First-principles data

titanium vanadium nitride (Ti$_{4}$V$_{3}$N$_{7}$) in C2/m, uniaxial [100] strain of +1% by PET-OMAD-S (machine-learned potential) -> strain-induced change in total energy 0.834 meV atom⁻¹, uniaxial stress σ (positive in tension) 3.006 GPa
ordered Sr$_{0.5}$Ca$_{0.5}$TiO$_{3}$ in P4mm, under biaxial strain of +1.2% in the (001) plane by rigid-ion Morse (force field) (remark: doubtful) -> strain-induced change in total energy 2.862 meV atom⁻¹, mean in-plane stress (negative in compression) 3.190 GPa
strontium zirconium titanium oxide (Sr$_{3}$ZrTi$_{2}$O$_{9}$) in P$\bar{3}$m1, uniaxial [0001] strain of -1.5% by SevenNet-0 (machine-learned potential) -> strain-induced change in total energy 2.025 meV atom⁻¹, uniaxial stress σ (positive in tension) -3.264 GPa
ordered Ge$_{2.5}$Si$_{0.5}$N$_{4}$ in F$\bar{4}$3m, under biaxial strain of -3% in the (001) plane by PET-MAD-S 1.6+D3(BJ) (machine-learned potential) -> strain-induced change in total energy 27.16 meV atom⁻¹, mean in-plane stress (negative in compression) -16.09 GPa
ordered Sn$_{0.2}$Si$_{0.8}$C in R3m, under biaxial strain of +1.5% in the (0001) plane by MACE-MPA-0+D3(BJ) (machine-learned potential) -> strain-induced change in total energy 7.361 meV atom⁻¹, mean in-plane stress (negative in compression) 6.670 GPa
GeIn$_{3}$SbSe$_{7}$ in P3m1, under biaxial strain of -0.75% in the (0001) plane by rVV10 -> strain-induced change in total energy 0.956 meV atom⁻¹, mean in-plane stress (negative in compression) -0.742 GPa
HfZrCN in R3m, under biaxial strain of -1.5% in the (0001) plane by SevenNet-l3i5 (machine-learned potential) -> strain-induced change in total energy 8.175 meV atom⁻¹, mean in-plane stress (negative in compression) -7.202 GPa
ordered In$_{0.125}$Al$_{0.875}$N in P4/mmm, ε$_{biax}$ = +3% in the (001) plane, all other strains zero by PET-MAD-S 1.6 (machine-learned potential) -> strain-induced change in total energy 26.45 meV atom⁻¹, mean in-plane stress (negative in compression) 14.69 GPa
C49 HfGe$_{2}$, ε$_{biax}$ = +1% in the (001) plane, all other strains zero by PET-OMAD-S (machine-learned potential) -> strain-induced change in total energy 2.702 meV atom⁻¹, mean in-plane stress (negative in compression) 2.421 GPa
intermetallic Fe$_{3}$Pt$_{6}$Ni$_{2}$Ag in C2/m, under biaxial strain of +1.2% in the (010) plane by EAM (force field) -> strain-induced change in total energy 3.525 meV atom⁻¹, mean in-plane stress (negative in compression) 3.565 GPa
alpha-Li$_{3}$N, under biaxial strain of +2% in the (0001) plane by r²SCAN -> strain-induced change in total energy 4.180 meV atom⁻¹, mean in-plane stress (negative in compression) 2.938 GPa
B2 PtAl in Pm-3m, +1.5% biaxial strain in the (001) plane, other dimensions held by MEAM (force field) -> strain-induced change in total energy 9.246 meV atom⁻¹, mean in-plane stress (negative in compression) 6.688 GPa
yttrium indium aluminum nitride (Y$_{3}$In$_{2}$Al$_{3}$N$_{8}$) in Cm, ε$_{biax}$ = -2.4% in the (001) plane, all other strains zero by SevenNet-0 (machine-learned potential) -> strain-induced change in total energy 17.22 meV atom⁻¹, mean in-plane stress (negative in compression) -10.02 GPa
Ge$_{2}$Si in C2/m, under biaxial strain of +1% in the (001) plane by PET-MAD-S 1.6 (machine-learned potential) -> strain-induced change in total energy 1.792 meV atom⁻¹, mean in-plane stress (negative in compression) 1.319 GPa
hcp Mg, under biaxial strain of -1.6% in the (11$\bar{2}$0) plane by EAM (force field) -> strain-induced change in total energy 2.472 meV atom⁻¹, mean in-plane stress (negative in compression) -1.070 GPa
ordered Zr$_{0.5}$Ti$_{0.5}$O$_{2}$ in Cmmm, under biaxial strain of +1.6% in the (100) plane by rigid-ion Morse (force field) -> strain-induced change in total energy 8.477 meV atom⁻¹, mean in-plane stress (negative in compression) 7.116 GPa
AuTe2I in Pmma, +2.4% biaxial strain in (001), no Poisson relaxation by PET-OMat-S (machine-learned potential) -> strain-induced change in total energy 8.440 meV atom⁻¹, mean in-plane stress (negative in compression) 1.642 GPa
Ag$_{6}$SiMoO$_{8}$ in R3, under biaxial strain of +0.75% in the (10$\bar{1}$0) plane by PET-OMat-S (machine-learned potential) -> strain-induced change in total energy 0.335 meV atom⁻¹, mean in-plane stress (negative in compression) 0.427 GPa
ZrOHCl in Pmm2, +1.6% biaxial strain in the (001) plane by CHGNet 0.3.0 (machine-learned potential) (remark: doubtful: it relaxed to a cell whose proportions differ from the given one's by over 8%) -> strain-induced change in total energy 2.005 meV atom⁻¹, mean in-plane stress (negative in compression) 1.687 GPa
ordered Ba$_{0.5}$Sr$_{0.5}$HfO$_{3}$ in I$\bar{4}$2m, under biaxial strain of +1% in the (110) plane by GGA-PBE -> strain-induced change in total energy 2.906 meV atom⁻¹, mean in-plane stress (negative in compression) 3.343 GPa
barium zirconium tin oxide (Ba$_{2}$ZrSnO$_{6}$) in P4/mmm, under biaxial strain of +0.5% in the (001) plane by PET-OMat-S+D3(BJ) (machine-learned potential) -> strain-induced change in total energy 0.692 meV atom⁻¹, mean in-plane stress (negative in compression) 1.504 GPa
lithium cobalt rhodium oxide (Li$_{2}$CoRhO$_{4}$) in C2/m, under biaxial strain of -0.5% in the (100) plane by GGA-PBE -> strain-induced change in total energy 0.552 meV atom⁻¹, mean in-plane stress (negative in compression) -1.808 GPa
α-quartz SiO$_{2}$ in P3$_{2}$21, ε$_{biax}$ = +2.4% in the (10$\bar{1}$0) plane, all other strains zero by rigid-ion Morse (force field) -> strain-induced change in total energy 4.593 meV atom⁻¹, mean in-plane stress (negative in compression) 2.282 GPa
ordered Sn$_{0.25}$Si$_{0.5}$Ge$_{0.25}$O$_{2}$ in C2, uniaxial strain ∥ [010]: +3.6%, transverse dimensions constant by PET-OMat-S (machine-learned potential) -> strain-induced change in total energy 2.181 meV atom⁻¹, uniaxial stress σ (positive in tension) 1.231 GPa